crystal; symmetry; theory; remark; energy of mixing from K2S and K2Se in the Fm-3m structure [meV/atom]
K4SeS; P4/mmm; HSEsol; doubtful: it includes the strain energy of another functional's geometry; 3.109